Computed values

Q: What does r2SCAN+rVV10 give for GeH2 (P212121) (remark: doubtful: two programs disagree under rev-vdW-DF2)?
A: The density is 3.354 g cm⁻³, the cell length a is 4.447 Å and the length of lattice vector c is 7.467 Å.